Calculated properties

- tetragonal SrPt2Cd4 (P4_2/mnm): DFT-HSE06 average DOS within approximately ±0.4 eV of the Fermi level 0.313 states/eV per atom
- luzonite Cu3AsS4, Pt_As defect, 1 in 4: rev-vdW-DF2 average DOS within approximately ±0.4 eV of the Fermi level 0.342 states/eV per atom
- tetragonal Ge2C (I-4m2): DFT-r2SCAN (remark: doubtful: the average over energy may be far from the value at the Fermi level itself, and can even change the other way) average DOS within approximately ±0.4 eV of the Fermi level 0.058 states/eV per atom
- monoclinic BaIrO3 (C2/m): DFT-r2SCAN average DOS within approximately ±0.4 eV of the Fermi level 0.349 states/eV per atom, spin polarization near the Fermi level -37.83 %, highest spin magnetic moment among all atomic sites 0.594 μ_B
- orthorhombic TaRuSi (Pnma): r²SCAN+SOC average DOS within approximately ±0.4 eV of the Fermi level 0.560 states/eV per atom
- HfZr6In (P-6m2), neutral Zr vacancy (site 2 of 2), 24-atom cell: DFT-PBEsol average DOS within approximately ±0.4 eV of the Fermi level 1.113 states/eV per atom
- hexagonal Mg2Cu3Ge (P6_3/mmc), Ni_Cu defect, 1 in 18: DFT-r2SCAN average DOS within approximately ±0.4 eV of the Fermi level 0.220 states/eV per atom
- L12 Pt3In, Sb_Pt defect, 1 in 24: DFT-HSE06 average DOS within approximately ±0.4 eV of the Fermi level 0.360 states/eV per atom
- TiMo3S7Te (P3m1), neutral O interstitial, 36-atom cell: r²SCAN+rVV10 (remark: doubtful: the average over energy may be far from the value at the Fermi level itself, and can even change the other way) average DOS within approximately ±0.4 eV of the Fermi level 0.142 states/eV per atom
- tetragonal Sn4BiTe5 (I4/m): DFT (LDA) average DOS within approximately ±0.4 eV of the Fermi level 0.397 states/eV per atom
- trigonal HfMoCN (P31m), Bi_Mo defect (3-fold site), 1 in 9: BEEF-vdW average DOS within approximately ±0.4 eV of the Fermi level 0.328 states/eV per atom
- tetragonal Sr3Rh4Bi4 (I-42m): DFT (LDA) average DOS within approximately ±0.4 eV of the Fermi level 0.788 states/eV per atom, highest spin magnetic moment among all atomic sites 0.000 μ_B
- tetragonal Ba2AuIn4Ge3 (P-4m2), Hg_In defect (site 3 of 3), 25% Hg: vdW-DF3-opt2 average DOS within approximately ±0.4 eV of the Fermi level 0.435 states/eV per atom
- γ2-Mn5Al8 (R3m), Cr substituting for Al (next to 9 Al and 3 Mn), 1 in 16: DFT-PBEsol average DOS within approximately ±0.4 eV of the Fermi level 0.694 states/eV per atom, spin polarization near the Fermi level -13.20 %, total spin moment per cell 2.933 μ_B, highest spin magnetic moment among all atomic sites 0.978 μ_B
- W3ReS4Se4 (Pmm2), P substituting for Se (site 2 of 2), 1 in 8: rVV10 average DOS within approximately ±0.4 eV of the Fermi level 0.360 states/eV per atom, total spin moment per cell 0.000 μ_B, highest spin magnetic moment among all atomic sites 0.000 μ_B
- rhombohedral TiTaC (R3m): HSEsol average DOS within approximately ±0.4 eV of the Fermi level 0.447 states/eV per atom
- BaCaN4 (C2), neutral Ca-on-Ba antisite, 24-atom cell: DFT (LDA) average DOS within approximately ±0.4 eV of the Fermi level 0.476 states/eV per atom
- monoclinic Sc4Zr (C2/m): DFT-PBEsol average DOS within approximately ±0.4 eV of the Fermi level 1.496 states/eV per atom
- hexagonal Nb4InGaB2 (P-6m2), Ga_In^{×} defect, 32-atom cell: r²SCAN+D3(BJ)-ATM average DOS within approximately ±0.4 eV of the Fermi level 0.303 states/eV per atom
- AuCu5Sn6 (P-31m): DFT-HSE06 average DOS within approximately ±0.4 eV of the Fermi level 0.278 states/eV per atom
- Ta8NiB6 (C2/m), far pair: TM average DOS within approximately ±0.4 eV of the Fermi level 0.418 states/eV per atom
- monoclinic CaY2HfP4 (P2/m): DFT-r2SCAN average DOS within approximately ±0.4 eV of the Fermi level 0.126 states/eV per atom
- Zr4CuC2N (R-3m): DFT-r2SCAN average DOS within approximately ±0.4 eV of the Fermi level 0.462 states/eV per atom
- trigonal Mg2Tl (P31m), Vac_Tl^{×} defect (site 2 of 2), 54-atom cell: DFT-r2SCAN average DOS within approximately ±0.4 eV of the Fermi level 0.335 states/eV per atom
- MnAu5Cu (P4/mmm), neutral Mn vacancy, 28-atom cell: DFT-r2SCAN average DOS within approximately ±0.4 eV of the Fermi level 0.238 states/eV per atom, spin polarization near the Fermi level 7.46 %, total spin moment per cell 14.48 μ_B, highest spin magnetic moment among all atomic sites 4.327 μ_B
- Ti5Al2C3 (R-3m): N12 average DOS within approximately ±0.4 eV of the Fermi level 0.379 states/eV per atom
- BaNb6AgO9 (Cm), close pair: r²SCAN+D3(BJ) average DOS within approximately ±0.4 eV of the Fermi level 0.225 states/eV per atom
- tetragonal Zr2PbO2 (I4/mmm), Hf_Zr defect, 10% Hf: r²SCAN+rVV10 average DOS within approximately ±0.4 eV of the Fermi level 0.414 states/eV per atom
- rhombohedral HfZr2Ti4N7 (R3m), O_N defect (site 4 of 7), 4.76% O: DFT-r2SCAN average DOS within approximately ±0.4 eV of the Fermi level 0.372 states/eV per atom
- L11 PdAg (R-3m), Vac_Pd^{×} defect, 32-atom cell: DFT-r2SCAN average DOS within approximately ±0.4 eV of the Fermi level 0.439 states/eV per atom
- Pd6Sn2Te (P-62m): r²SCAN-L average DOS within approximately ±0.4 eV of the Fermi level 0.366 states/eV per atom
- FeIr2Zn (P4/mmm), Cd substituting for Zn, 1 in 8: DFT-PBEsol average DOS within approximately ±0.4 eV of the Fermi level 0.916 states/eV per atom, spin polarization near the Fermi level 0.52 %, total spin moment per cell 0.231 μ_B, highest spin magnetic moment among all atomic sites 2.151 μ_B